Calculated properties

crystal, system, theory, remark, average Cl–Al ICOHP of added Cl bonded to 1 Al [eV], "mean ICOBI per Cl–Al bond, added Cl with 1 Al neighbors"
"AlN(10-10):NH2,H (one NH2 per top Al, one H per top N) + 8.6 HCl nm⁻²", 0.93 nm² cell, r2SCAN+rVV10, "a rebuilt layer, which a real surface needn't reach; from a provisional projection", -5.63, 0.64